Calculated properties

Cu2O(100) slab with 5.6 bridge-bonded OH per nm² (native Cu oxide model), reaction O-H* + Ru(tmm)(CO)3 → O-Ru(CO)3(tmm·H)* (Ru(tmm)(CO)3 = tricarbonyl(trimethylenemethane)ruthenium) at a full inhibitor layer of acetic acid (bound by AcOH + OH* → C2H3O2* + H2O; 5.6 per nm²), less one molecule per cell,, 1.43 nm² cell / rev-vdW-DF2//r2SCAN+rVV10 (remark: not checked against measurements; other bonds change too) / transition-state energy (relative to the separated reactants): 1.45 eV / activation barrier (from the adsorbed state): 2.01 eV / shift of the transition-state energy by the inhibitor (inhibited less uninhibited surface, each at its best site): 1.05 eV / reaction energy (from the separated reactants to the adsorbed products): 1.12 eV
Hf0.5Zr0.5O2:Y (Pca2₁, 6.25% cation-site substitution, 1.56% of O sites vacant for charge balance), (001) film at -2% biaxial strain, one quasi-random Hf15Zr15Y2O63 cell, uniform polarization reversal through the tetragonal structure / DFT (PBEsol) (remark: the same calculation in r2SCAN+rVV10 missed its lab check; real films switch at far lower fields) / intrinsic coercive field from the path's steepest slope (forward): 9.8 MV/cm / intrinsic coercive field from the path's steepest slope (backward): 7.1 MV/cm